DFT results

r2SCAN+U run on Gd3FeO6 (Cmc21) (remark: without scattering by spins) finished: κL along a at 600 K (BTE, r2SCAN+U) = 2.40 W/m·K, lattice contribution to the thermal conductivity along b at 600 K (Peierls–Boltzmann equation, r2SCAN with a Hubbard U correction) = 2.07 W/m·K, κL along c at 600 K (r2SCAN+U, phonon BTE) = 3.09 W/m·K, phonon thermal conductivity κph in the direction where it is highest, from the Boltzmann equation with r2SCAN+U at 600 K = 3.09 W/m·K, κl,avg (600 K, isotopically pure, BTE, r²SCAN+U) = 2.52 W/m·K
r2SCAN+U run on Ruddlesden-Popper Sr3Fe2O6 (I4/mmm) (remark: without scattering by spins) finished: κL along a at 600 K (BTE, r2SCAN+U) = 2.92 W/m·K, lattice contribution to the thermal conductivity along b at 600 K (Peierls–Boltzmann equation, r2SCAN with a Hubbard U correction) = 2.92 W/m·K, κL along c at 600 K (r2SCAN+U, phonon BTE) = 2.24 W/m·K, phonon thermal conductivity κph in the direction where it is highest, from the Boltzmann equation with r2SCAN+U at 600 K = 2.92 W/m·K, κl,avg (600 K, isotopically pure, BTE, r²SCAN+U) = 2.69 W/m·K